1. Ni6Zn2N (Fm-3m), (111) surface, 12.5 Å film: r²SCAN DOS within ~0.2 eV of E_F 0.447 states/eV per atom
2. AuCu5Ga2 (I4/mmm), neutral Au-on-Ga antisite, 32-atom cell, from the pure elements: r²SCAN+SOC (remark: doubtful: it includes the strain energy of another functional's geometry) energy of formation 0.2 eV
3. Sr3GeO (Imma, No. 74), Bi_Ge center, 1 out of 8: HSE (remark: doubtful: it includes the strain energy of another functional's geometry) ΔE_sub -0.5 eV
4. Ni3PtAg5 (Imm2): r²SCAN volume 15 Å³/atom
5. YNiGe (Pnma, No. 62), neutral V_Ge center, 24-atom supercell: r²SCAN+rVV10 DOS within ~0.4 eV of E_F 0.542 states/eV per atom
6. MgLa3Pt2AuIn2 (Amm2, No. 38): HSE (remark: doubtful: it includes the strain energy of another functional's geometry) enthalpy of formation -1.0 eV per atom
7. K2Ca2AsP (P4mm): MACE-MPA-0 (machine-learned potential) formation energy referenced to the P4/nmm phases of KCaAs and KCaP 6.105 meV/atom
8. W2Ni3IrCo2 (Pm): RPA@r²SCAN (remark: doubtful: it includes the strain energy of another functional's geometry) enthalpy of formation 0.0 eV per atom